Crystal	Space group	Case	Theory	Volume [Å³/atom]
In7Pb5	Pmm2	-	PET-MAD-S 1.6 (machine-learned potential)	28.4
UWN4	P4/mmm	biaxial ε∥ = +0.5%, (001) plane	DFT-PBEsol	10.8
Cu3VSe2Te2	I-4m2	-	MACE-MPA-0 (machine-learned potential)	24.5
FeSnPb2O6	R-3	R-3 order with 0% unlike pairs	r2SCAN+rVV10	15.5